First-principles data

Formula; Symmetry; System; Theory; Remark; Result
Ge2Si3; P63/mmc; -; DFT-PBEsol; -; D(E) averaged from about 0.2 eV below to about 0.2 eV above EF 0.351 states/eV per atom
HfTaInAl; P4mm, No. 99; -; DFT-HSE06; -; "D(E) averaged from about 0.2 eV below to about 0.2 eV above EF 0.379 states/eV per atom; G_VRH 71.28 GPa; Young's modulus E in the Hill approximation 181.1 GPa; stiffness matrix element C11 270.4 GPa; stiffness matrix element C12 56.66 GPa; stiffness matrix element C13 80.35 GPa"
LaSc₂Ga₂; I4/mmm, No. 139; -; HSEsol; -; D(E) averaged from about 0.2 eV below to about 0.2 eV above EF 0.496 states/eV per atom
Nb₂TaMo₄; R3m, No. 160; -; MS2; -; D(E) averaged from about 0.2 eV below to about 0.2 eV above EF 0.515 states/eV per atom
MAX-phase Ta₂GaC; -; -; DFT-HSE06; -; D(E) averaged from about 0.2 eV below to about 0.2 eV above EF 0.300 states/eV per atom
CaPd₂PSi; I4mm, No. 107; fixed CaPd₂PAs cell; DFT-r2SCAN; -; "D(E) averaged from about 0.2 eV below to about 0.2 eV above EF 0.421 states/eV per atom; orientationally averaged unscreened plasma frequency 4.222 eV; Drude plasma frequency for light polarized in the basal plane 3.728 eV; intraband plasma frequency ωp (E ∥ c) 5.068 eV; product of resistivity and electron mean free path, averaged over directions 15.93 10⁻¹⁶ Ω m²; basal-plane ρλ 19.32 10⁻¹⁶ Ω m²"
BaCaMg; I4mm, No. 107; +2% biaxial strain parallel to (110); WC; doubtful: it relaxed to a cell whose proportions differ from the given one's by over 8%; "D(E) averaged from about 0.2 eV below to about 0.2 eV above EF 0.893 states/eV per atom; avg. Fermi velocity vF 3.723 10⁵ m/s; strain energy Es 4.068 meV atom⁻¹; avg. in-plane stress (+ = tension) 0.849 GPa"
Ir₅GaAl₄; P4/mmm, No. 123; -; DFT-r2SCAN; -; D(E) averaged from about 0.2 eV below to about 0.2 eV above EF 0.310 states/eV per atom
ZrCuAuZn; F-43m, No. 216; -; DFT-HSE06; -; "D(E) averaged from about 0.2 eV below to about 0.2 eV above EF 0.268 states/eV per atom; avg. Fermi velocity vF 6.084 10⁵ m/s"
Sc₂RuGa; P4/mmm, No. 123; under 1.5 GPa; MS-B86bl; -; "D(E) averaged from about 0.2 eV below to about 0.2 eV above EF 0.402 states/eV per atom; avg. Fermi velocity vF 5.253 10⁵ m/s"
OsTlOCl4; C2/m; +2% biaxial strain in the (100) plane; HISS; -; D(E) averaged from about 0.2 eV below to about 0.2 eV above EF 0.276 states/eV per atom
Zn₃InAl; P6₃mc, No. 186; -; HSEsol; doubtful: the k-mesh, or the interpolation on it, may be too coarse; D(E) averaged from about 0.2 eV below to about 0.2 eV above EF 0.279 states/eV per atom
MoCrN; P4/nmm, No. 129; fixed NbCrN cell; DFT-r2SCAN; -; D(E) averaged from about 0.2 eV below to about 0.2 eV above EF 0.470 states/eV per atom
RuPd; P4/nmm; -; PBEsol+SOC; -; "D(E) averaged from about 0.2 eV below to about 0.2 eV above EF 1.053 states/eV per atom; avg. Fermi velocity vF 4.425 10⁵ m/s"
Sc₂NiIn; P4/mmm, No. 123; -; DFT-r2SCAN; -; "D(E) averaged from about 0.2 eV below to about 0.2 eV above EF 0.533 states/eV per atom; avg. Fermi velocity vF 5.156 10⁵ m/s"
titanium monotelluride (TiTe); P-6m2, No. 187; -; AM05; -; "D(E) averaged from about 0.2 eV below to about 0.2 eV above EF 0.341 states/eV per atom; avg. Fermi velocity vF 2.013 10⁵ m/s"